(11-20)-oriented AlNiMn surface (P6₃/mmc), 6.2-Å-thick slab
functional: DFT-PBE
DOS within ~0.2 eV of E_F: 0.933 states/eV per atom
spin polarisation of the electronic states near the Fermi level: -47.28 %
largest local magnetic moment (spin contribution): 3.319 μB